Simulation summary

* tetragonal RuRhNi$_2$ intermetallic (I$\bar{4}$m2), (100) surface plane, 7.2 Å thin film: HSE06 WF 5.09 eV
* La3IrPd2Sn3 (P-62m), (10-10) surface, 19.6 Å film: r²SCAN+SOC WF 2.61 eV